PBEsol predicts that a neutral Te-site vacancy (site 2 of 2) in SnGe2SeTe2 (Cm, No. 8) (24-atom cell, μ_i = μ_i(pure element)) has an energy of formation of 2.00 eV.

PBE+D4 gives the neutral As self-interstitial in CuAu-I GaAlAs2 (32-atom cell, μ_i = μ_i(pure element)) (remark: doubtful: it includes the strain energy of another functional's geometry) an energy of formation of 3.24 eV.

r2SCAN gives a neutral Sb-site vacancy (site 2 of 5) in In2Ga4AsSb5 (Pm, No. 6) (24-atom cell, μ_i = μ_i(pure element)) an energy of formation of 2.98 eV.

LDA gives a neutral Cs-site vacancy in CsCd4As3 (R-3m, No. 166) (32-atom cell, μ_i = μ_i(pure element)) (remark: doubtful: it includes the strain energy of another functional's geometry) an energy of formation of 2.31 eV.

MACE-MPA-0 (machine-learned potential) gives a neutral Zr-on-vanadium antisite defect in ZrTiVN3 (P3m1, No. 156) (24-atom cell, μ_i = μ_i(pure element)) an energy of formation of -0.83 eV.

rev-vdW-DF2 predicts that a neutral S vacancy in 2H-TaS2 (P63/mmc) (24-atom cell, Ta-rich) has an energy of formation of 1.11 eV.

PBE gives a neutral interstitial H atom in RuAl2 (I4/mmm, No. 139) (Ru-rich environment, 27 atoms per supercell) an energy of formation of 0.89 eV.

PBE+D3(BJ) predicts that a neutral S-on-Mo antisite (site 4 of 4) in Mo4S6TeSe (Cm) (24-atom cell, from the pure elements) has an energy of formation of 4.91 eV.

PET-OMat-S+D3(BJ) (machine-learned potential) gives a neutral Al-on-La antisite defect in LaYAl2O6 (R32, No. 155) (40-atom cell, μ_i = μ_i(pure element)) an energy of formation of 4.77 eV.

PBEsol gives a neutral In-site vacancy in wurtzite indium nitride (In-rich environment, 36 atoms per supercell) an energy of formation of 6.56 eV.

PBEsol predicts that the neutral O self-interstitial in CdNiO2 (R-3m, No. 166) (32-atom cell, μ_i = μ_i(pure element)) has an energy of formation of 1.54 eV.

PBE predicts that a neutral F interstitial in LaAlO3 (I4/mcm) (40-atom cell, from the pure elements) has an energy of formation of 1.62 eV.

PBE gives a neutral W-on-Te antisite defect (site 1 of 4) in W3MoSe4Te4 (P3m1, No. 156) (36-atom cell, μ_i = μ_i(pure element)) (remark: doubtful: it includes the strain energy of another functional's geometry) an energy of formation of 4.02 eV.

r2SCAN+rVV10 gives the neutral Na self-interstitial in Na2PdC2 (P-3m1, No. 164) (30-atom cell, μ_i = μ_i(pure element)) (remark: doubtful: it includes the strain energy of another functional's geometry) an energy of formation of -0.12 eV.

PBE gives a neutral Se-on-W antisite defect in WMoSe2S2 (P-6m2, No. 187) (24-atom cell, μ_i = μ_i(pure element)) (remark: doubtful: it includes the strain energy of another functional's geometry) an energy of formation of 6.05 eV.

LDA gives a neutral Ta-site vacancy in Li2TaNbO6 (R3, No. 146) (40-atom cell, μ_i = μ_i(pure element)) (remark: doubtful: it includes the strain energy of another functional's geometry) an energy of formation of 17.85 eV.

PBEsol gives a neutral K-site vacancy (site 1 of 2) in K2O6BrCl (R3m, No. 160) (70-atom cell, μ_i = μ_i(pure element)) an energy of formation of 5.16 eV.

optB88-vdW predicts that a neutral Sb-site vacancy (site 4 of 5) in BiSb5S4Te5 (P1, No. 1) (30-atom cell, μ_i = μ_i(pure element)) (remark: doubtful: it includes the strain energy of another functional's geometry) has an energy of formation of 1.95 eV.

PBEsol predicts that a neutral interstitial H atom in diamond-cubic germanium (54-atom cell, μ_i = μ_i(pure element)) has an energy of formation of 1.27 eV.

r2SCAN gives a neutral interstitial H atom in fcc cobalt (27-atom cell, μ_i = μ_i(pure element)) an energy of formation of 0.40 eV.

LDA predicts that a neutral La-site vacancy (site 2 of 2) in La2TiBiO6 (R3, No. 146) (30-atom cell, μ_i = μ_i(pure element)) (remark: doubtful: it includes the strain energy of another functional's geometry) has an energy of formation of 5.17 eV.

PW91 gives a neutral Pb-on-Ti antisite defect in tetragonal lead titanate (P4mm, No. 99) (30-atom cell, μ_i = μ_i(pure element)) (remark: doubtful: it includes the strain energy of another functional's geometry) an energy of formation of 9.04 eV.

PBE gives a neutral In-site vacancy (site 2 of 3) in In3AlN4 (Pm, No. 6) (32-atom cell, μ_i = μ_i(pure element)) an energy of formation of 5.86 eV.

PET-OMat-S (machine-learned potential) predicts that a neutral P-on-Ga antisite defect in GaAlPSb (Pmm2, No. 25) (32-atom cell, μ_i = μ_i(pure element)) has an energy of formation of 1.67 eV.

PBEsol gives a neutral N-site vacancy in δ′-niobium nitride (Nb-rich environment, 36 atoms per supercell) an energy of formation of 0.45 eV.

LDA predicts that a neutral Bi-on-S antisite defect in demicheleite-(I) (bismuth sulfoiodide) (Pnma, No. 62) (24-atom cell, μ_i = μ_i(pure element)) (remark: doubtful: it includes the strain energy of another functional's geometry) has an energy of formation of 1.77 eV.

r2SCAN predicts that a neutral lattice vacancy in beta-tin silicon (32-atom cell, μ_i = μ_i(pure element)) (remark: doubtful: it includes the strain energy of another functional's geometry) has an energy of formation of 0.85 eV. Experimentally, Si (Fd-3m) has a vacancy formation energy of 4 eV (high-purity bulk, sealed in hydrogen atmosphere).

LDA gives a neutral Cd-site vacancy in zincblende cadmium oxide (O-rich environment, 32 atoms per supercell) (remark: doubtful: it includes the strain energy of another functional's geometry) an energy of formation of 3.22 eV.

LDA gives a neutral interstitial H atom in TaWMo2Se8 (P-6m2, No. 187) (36-atom cell, μ_i = μ_i(pure element)) (remark: doubtful: it includes the strain energy of another functional's geometry) an energy of formation of 0.60 eV.

PBEsol+D3 predicts that a neutral Te interstitial in wurtzite MgTe (P63mc) (36-atom cell, Mg-rich) (remark: doubtful: it includes the strain energy of another functional's geometry) has an energy of formation of 2.63 eV.

PBEsol predicts that a neutral Ge-on-Si antisite (site 3 of 4) in SnSi2Ge3 (Cm) (36-atom cell, from the pure elements) has an energy of formation of -0.03 eV.

r2SCAN gives the neutral Se self-interstitial in Zr2SeTe3 (P3m1, No. 156) (24-atom cell, μ_i = μ_i(pure element)) (remark: doubtful: it includes the strain energy of another functional's geometry) an energy of formation of 1.23 eV.